Q: What does r2SCAN meta-GGA give for hexagonal PbLuBi3Si3O13 (space group P63)?
A: The D_calc is 7.55 g cm⁻³, the decomposition energy ΔE_d (compound minus competing phases) is 13 meV atom⁻¹ and the cohesive energy per atom is 5.48 eV per atom.

Q: What does r2SCAN meta-GGA give for orthorhombic Ca5Ti4O13 (space group Cmc21)?
A: The D_calc is 3.92 g cm⁻³, the decomposition energy ΔE_d (compound minus competing phases) is 6 meV atom⁻¹ and the cohesive energy per atom is 6.42 eV per atom.

Q: What does r2SCAN meta-GGA give for Ti2Mo2In (space group I4/mmm)?
A: The D_calc is 7.86 g cm⁻³, the cohesive energy per atom is 4.78 eV per atom and the DOS at the Fermi level is 0.697 per eV per atom.

Q: What does DFT (PBEsol) give for monoclinic Nb2Mo2C3 (space group C2/m)?
A: The D_calc is 8.29 g cm⁻³, the decomposition energy ΔE_d (compound minus competing phases) is 37 meV atom⁻¹ and the DOS at the Fermi level is 0.47 per eV per atom.

Task: estimate the DFT (PBEsol) result for hexagonal Hf2IrAl3 (space group P63/mmc).
Answer: D_calc 10.64 g cm⁻³, decomposition energy ΔE_d (compound minus competing phases) -15 meV atom⁻¹ and DOS at the Fermi level 1.14 per eV per atom

Q: What does r2SCAN+rVV10 give for monoclinic CsScP2Se6 (space group Cm)?
A: The D_calc is 3.58 g cm⁻³ and the cohesive energy per atom is 3.66 eV per atom.

Q: What does r2SCAN+U give for Ca3WO6 (space group Pc)?
A: The D_calc is 5.07 g cm⁻³ and the decomposition energy ΔE_d (compound minus competing phases) is 25 meV atom⁻¹.

Task: estimate the r2SCAN+U result for monoclinic LuNiO3.
Answer: D_calc 9.10 g cm⁻³ and decomposition energy ΔE_d (compound minus competing phases) -5 meV atom⁻¹

Q: What does r2SCAN meta-GGA give for rhombohedral PbMo6O12 (space group R-3)?
A: The D_calc is 6.63 g cm⁻³, the decomposition energy ΔE_d (compound minus competing phases) is 177 meV atom⁻¹ and the cohesive energy per atom is 5.53 eV per atom.

Task: estimate the r2SCAN meta-GGA result for tetragonal TlZn2AuTe4 (space group I-42m).
Answer: D_calc 6.88 g cm⁻³, decomposition energy ΔE_d (compound minus competing phases) 73 meV atom⁻¹ and cohesive energy per atom 2.51 eV per atom

Q: What does r2SCAN meta-GGA give for orthorhombic Ba4Ge4O11 (space group Pmc21)?
A: The D_calc is 4.96 g cm⁻³, the decomposition energy ΔE_d (compound minus competing phases) is 53 meV atom⁻¹ and the cohesive energy per atom is 5.31 eV per atom.

Q: What does r2SCAN meta-GGA give for hexagonal LiMnRu8 (space group P-6m2)?
A: The D_calc is 10.63 g cm⁻³, the decomposition energy ΔE_d (compound minus competing phases) is 77 meV atom⁻¹, the cohesive energy per atom is 5.47 eV per atom and the DOS at the Fermi level is 0.84 per eV per atom.

Q: What does DFT (PBEsol) give for Ni2GaAs (space group Pmmn)?
A: The D_calc is 7.92 g cm⁻³, the decomposition energy ΔE_d (compound minus competing phases) is 48 meV atom⁻¹ and the DOS at the Fermi level is 0.48 per eV per atom.

Q: What does r2SCAN meta-GGA give for hexagonal Re2RuOs (space group P-6m2)?
A: The D_calc is 19.40 g cm⁻³, the decomposition energy ΔE_d (compound minus competing phases) is 17 meV atom⁻¹, the cohesive energy per atom is 7.46 eV per atom and the DOS at the Fermi level is 0.66 per eV per atom.

Task: estimate the vdW-DF-cx result for Ca4LaN3 (space group R-3m).
Answer: D_calc 3.18 g cm⁻³, decomposition energy ΔE_d (compound minus competing phases) 14 meV atom⁻¹ and DOS at the Fermi level 0.24 per eV per atom

Task: estimate the r2SCAN meta-GGA result for hexagonal NaPd3Hg5 (space group P6/mmm).
Answer: D_calc 11.12 g cm⁻³, decomposition energy ΔE_d (compound minus competing phases) 31 meV atom⁻¹, cohesive energy per atom 1.96 eV per atom and DOS at the Fermi level 0.35 per eV per atom